According to DFT-PBEsol, the (110) surface of BeSnSb2 (I-42d) (6.4 Å film) has a surface energy of 0.7 J/m².
At the DFT-PBEsol level, the SrRuSi3 (100) surface (I4mm) (4.2 Å slab) shows a surface energy of 1.2 J/m².
At the MACE-MPA-0 (machine-learned potential) level, the CdSnO3 (11-20) surface (R3c) (11.1 Å slab) shows a surface energy of 1.0 J/m².
At the DFT-r2SCAN level, the PtSn2 (010) surface (P2_1/c) (13.1 Å slab) shows a surface energy of 0.8 J/m².
According to HISS, the AgSnInSe3 (110) surface (Cmcm) (11.3 Å slab) (remark: doubtful: it includes the strain energy of another functional's geometry) has a surface energy of 0.3 J/m².
At the DFT-PBEsol level, the In2Al2N3P (11-20) surface (P3m1) (6.8 Å slab) shows a surface energy of 0.6 J/m².
According to TM, the (11-20) surface of TiPo (P63/mmc) (7.4 Å film) (remark: doubtful: it includes the strain energy of another functional's geometry) has a surface energy of 0.8 J/m².
According to DFT-r2SCAN, the CsKPdH4 (100) surface (I-4m2) (6.1 Å slab) has a surface energy of 0.1 J/m².
At the DFT-r2SCAN level, the ZrAg2In (110) surface (P4mm) (6.8 Å slab) shows a surface energy of 1.1 J/m².
According to DFT-PBEsol, the Sc4RuZn (110) surface (P4/mmm) (9.1 Å slab) has a surface energy of 1.5 J/m².
According to PET-OMAD-S (machine-learned potential), the Mg3Pb4Se7 (110) surface (C2/m) (8.0 Å slab) has a surface energy of 0.4 J/m².
According to r²SCAN+rVV10, the TiMnSb (001) surface (Pnma) (11.7 Å slab) (remark: doubtful: the run may have ended in a false, metastable or unconverged electronic or spin state) has a surface energy of 1.7 J/m².
According to DFT-r2SCAN, the CmPd3 (111) surface (Pm-3m) (9.4 Å slab) (remark: not the ground state; doubtful: it includes the strain energy of another functional's geometry) has a surface energy of 1.4 J/m².
At the HSEsol level, the TaNi4Ga (010) surface (C2/m) (15.5 Å slab) (remark: doubtful: it includes the strain energy of another functional's geometry) shows a surface energy of 2.6 J/m².
According to DFT (LDA), the Li2ZnSi (0001) surface (P6_3/mmc) (16.3 Å slab) (remark: doubtful: it includes the strain energy of another functional's geometry) has a surface energy of 0.5 J/m².
According to SevenNet-0 (machine-learned potential), the ordered Sr0.2Ca0.8O (010) surface (C2/m) (6.8 Å slab) has a surface energy of 1.2 J/m².